HfZrO₄ in Pc, #7, complex of an aluminum-on-zirconium substitution and a titanium-on-hafnium substitution (Al_Zr–Ti_Hf), polar orthorhombic phase, Hf and Zr in alternate (001) planes, charge 0, spin 1/2, about C1 symmetry, nucleus: Ti with 7 O at 1.89 to 2.60 Å, part of the defect, 3.21 Å from the atom with the most spin / PBEsol on HSE06 geometries (remark: not checked against measurements; a lower, rearranged state exists) / quadrupole coupling constant eQV_zz/h for titanium-47 41.1 MHz
rutile TiO₂ in P4₂/mnm, #136, tantalum-on-titanium substitution (Ta_Ti), charge 0, spin 1/2, about C2v symmetry, nucleus: Ti with 6 O at 1.92 to 2.00 Å, 3.56 Å from the atom with the most spin, mean of 2 alike / PBEsol on HSE06 geometries (remark: not checked against measurements; the defect's images may have set the spin's place) / quadrupole coupling constant eQV_zz/h for titanium-47 -12.0 MHz